Relaxed structures from a DFT study of Be on Ga's site next to Ge on Ga's site in Ga2O3 (C2/m); on the Ga site with 4 O at a mean 1.84 Å and the Ga site with 4 O at a mean 1.84 Å

They can include metastable forms, forms that only their symmetry keeps from distorting, and reference structures, such as a clean host or a free molecule. Many lattices were held, and may come from another functional. Learned potentials proposed many of the starting structures, and made any amorphous part.

A supercell with the defect (1 Be, 66 Ga, 1 Ge and 102 O atoms, charge +1, net moment 1 μB), relaxed in HSE06:
170
Lattice="-3.3507 -4.5598 -11.2842 -1.3888 -12.1593 5.641 -10.8679 6.0797 -5.6454" pbc="T T T"
Ga -13.536 1.525 -15.265
O -13.06 -4.559 -13.468
O -13.056 -1.503 -13.495
O -13.064 1.531 -13.495
Ga -10.166 -3.013 -12.959
Ga -10.205 0.045 -12.95
O -9.21 -1.472 -12.658
O -9.201 -4.546 -12.647
Ga -13.417 -6.073 -12.312
Ga -13.403 -3.018 -12.346
Ga -13.411 0.013 -12.336
O -5.399 -4.555 -11.655
O -11.515 -3.03 -11.659
O -11.502 -6.075 -11.6
O -11.52 0.023 -11.64
O -13.542 -7.572 -10.86
O -7.448 -6.084 -10.924
O -13.551 -4.594 -10.883
O -7.463 -3.037 -10.923
O -13.562 -1.52 -10.922
Ga -11.674 -10.673 -10.263
Ga -11.654 -7.621 -10.294
Ga -11.664 -4.502 -10.282
Ga -5.556 -6.081 -10.243
Ga -5.576 -3.039 -10.24
Ga -11.685 -1.521 -10.218
Ga -11.681 1.493 -10.207
O -9.791 -7.59 -9.883
O -3.644 -6.075 -9.917
O -9.787 -4.585 -9.896
O -9.775 -1.53 -9.919
O -9.77 1.509 -9.934
Ga -8.779 -9.117 -9.633
Ga -8.764 -6.084 -9.609
Ga -8.794 -3.053 -9.617
Ga -8.788 -0.013 -9.618
O -12.015 -12.151 -9.084
O -5.89 -7.603 -9.081
O -5.908 -4.562 -9.084
O -12.007 -3.057 -9.078
O -5.914 -1.515 -9.083
O -12.026 -0.015 -9.061
O -11.984 3.049 -9.119
O -12.001 -9.094 -9.015
O -11.936 -6.083 -8.901
O -8.383 -12.123 -7.846
O -8.383 -9.095 -7.845
O -8.305 -6.1 -7.843
O -8.376 -3.084 -7.837
O -8.347 -0.028 -7.844
Ga -5.449 -13.682 -7.308
Ga -5.428 -10.638 -7.304
Ge -11.561 -9.006 -7.313
Ga -5.436 -7.597 -7.304
Ga -5.466 -4.561 -7.305
Ga -11.551 -3.172 -7.297
Ga -5.442 -1.51 -7.306
Ga -11.557 -0.057 -7.284
Ga -11.563 3.022 -7.324
O -4.452 -12.165 -6.998
O -10.647 -10.509 -7.043
O -4.44 -9.117 -7.007
O -10.68 -7.515 -7.026
Be -11.533 -6.082 -7.046
O -4.452 -6.071 -7.014
O -10.649 -4.748 -7.01
O -4.464 -3.041 -7.026
O -10.598 -1.599 -7.008
O -10.587 1.491 -7.024
O -10.581 4.551 -7.019
Ga -8.683 -13.664 -6.698
Ga -8.654 -10.612 -6.682
Ga -8.681 -7.582 -6.679
Ga -8.736 -4.6 -6.684
Ga -2.564 -3.03 -6.703
Ga -8.689 -1.552 -6.683
Ga -8.672 1.496 -6.687
O -12.853 -9.093 -6.099
O -6.799 -13.667 -6.016
O -6.779 -10.626 -6.014
O -6.776 -7.607 -6.007
O -12.823 -6.09 -6.038
O -6.795 -4.569 -6.002
O -6.788 -1.533 -6.01
O -6.775 1.506 -6.013
O -8.854 -12.131 -5.293
O -8.85 -9.111 -5.292
O -8.835 -6.103 -5.277
O -2.679 -4.532 -5.279
O -8.848 -3.061 -5.271
O -2.671 -1.536 -5.294
O -8.836 -0.009 -5.275
O -8.828 3.042 -5.281
Ga -6.96 -12.154 -4.599
Ga -6.94 -9.112 -4.598
Ga -13.041 -7.552 -4.616
Ga -6.933 -6.078 -4.604
Ga -6.946 -3.051 -4.606
Ga -6.939 -0.012 -4.601
Ga -6.937 3.026 -4.604
O -5.05 -15.198 -4.276
O -5.049 -12.153 -4.281
O -5.029 -9.112 -4.276
O -11.142 -7.605 -4.27
O -5.019 -6.075 -4.274
O -5.027 -3.038 -4.278
O -5.023 -0.006 -4.281
O -11.152 1.52 -4.262
O -11.143 -4.553 -4.237
O -11.155 -1.516 -4.242
Ga -4.081 -13.677 -3.981
Ga -4.065 -10.635 -3.979
Ga -10.174 -9.132 -3.972
Ga -4.038 -7.596 -3.977
Ga -10.167 -6.08 -3.973
Ga -4.038 -4.553 -3.984
Ga -10.163 -3.032 -3.951
Ga -4.028 -1.522 -3.998
Ga -10.164 0.002 -3.966
Ga -10.171 3.046 -3.987
O -7.288 -10.634 -3.441
O -7.282 -7.598 -3.441
O -7.288 -4.565 -3.433
O -7.289 -1.527 -3.433
O -7.281 1.518 -3.443
O -3.571 -13.68 -2.226
O -3.56 -10.644 -2.223
O -9.72 -9.14 -2.204
O -3.584 -7.602 -2.204
O -9.713 -6.087 -2.194
O -3.587 -4.559 -2.207
O -9.704 -3.038 -2.167
O -3.593 -1.518 -2.215
O -3.612 1.534 -2.211
Ga -6.813 -10.653 -1.665
Ga -6.816 -7.611 -1.67
Ga -6.818 -4.566 -1.667
Ga -6.823 -1.513 -1.662
O -5.812 -12.167 -1.386
O -5.828 -9.129 -1.38
O -5.84 -6.085 -1.365
O -11.97 -4.557 -1.353
O -5.85 -3.039 -1.352
Ga -3.86 -12.158 -1.061
Ga -10.06 -7.619 -1.054
Ga -3.925 -3.037 -1.053
Ga -3.931 0.006 -1.059
Ga -3.914 -9.127 -1.049
Ga -3.922 -6.084 -1.048
Ga -10.066 -4.574 -1.046
O -2.03 -9.135 -0.359
O -8.164 -7.606 -0.372
O -2.037 -6.088 -0.351
O -2.035 -3.043 -0.375
O -8.16 -4.564 -0.337
O -4.076 -10.658 0.349
O -4.091 -7.602 0.365
O -10.21 -6.057 0.382
O -4.094 -4.557 0.364
Ga -2.175 -10.645 1.018
Ga -2.195 -4.563 1.046
Ga -2.199 -7.605 1.053
O -6.415 -9.123 1.361
O -6.43 -6.07 1.373
Ga -5.42 -10.644 1.643
Ga -5.437 -7.597 1.65
O -2.536 -12.148 2.204
O -2.546 -9.125 2.203
O -2.55 -6.078 2.213
Ga -2.087 -12.162 3.98
